- regular N atom (as a self-trapping site) near the interface of SiO2 on Si3N4, 6.2 Å into the amorphous Si3N4 from interface 2, at a site bonded to 3 Si, Fermi level at the VBM of amorphous Si3N4: HSE (remark: one site in one model; the carrier is trapped on other atoms nearby; not checked against measurements) formation energy from the neutral site as built (charge +1) 0.03 eV